DFT results

Rb2SeBr4 in I4/mmm, no. 139, +2% equibiaxial strain in (110), other strain components zero
functional: r2SCAN
ε(0): 7

SnSiC in P-3m1, no. 164
functional: PET-OMat-S (machine-learned potential)
remark: without LO-TO splitting
highest phonon wavenumber at q = 0 (without LO–TO splitting): 798 cm⁻¹

ZrNbMo2Ge2 in P4mm
functional: LDA
density of electronic states g(E) within roughly 0.2 eV on either side of the Fermi level: 0.623 states/eV per atom

PbSnSSe in P2/m, no. 10, +1.6% equibiaxial strain in (010), other strain components zero
functional: MACE-MPA-0 (machine-learned potential)
total energy per atom referenced to zero strain: 4.767 meV atom⁻¹
mean in-plane stress (negative in compression): 1.660 GPa

Ru2GeGa in P4/mmm, no. 123
functional: PBEsol
ΔHf: -0.3 eV atom⁻¹

ZrSc in Pmma, 1 + 1 superlattice
functional: BLYP
density of electronic states g(E) within roughly 0.4 eV on either side of the Fermi level: 1.416 states/eV per atom

ordered Cs0.5Rb0.5Li2P in Pmm2, no. 25
functional: MVS
remark: doubtful
hole effective mass (harmonic mean over directions): 0.592 m0

LaRu2Si2N in I4/mmm, no. 139
functional: r2SCAN
lattice parameter a: 4.100 Å
lattice parameter c: 11.44 Å
mass density: 7.102 g/cm³
average nearest-neighbor distance: 2.130 Å
average nearest-neighbor distance for silicon atoms: 1.736 Å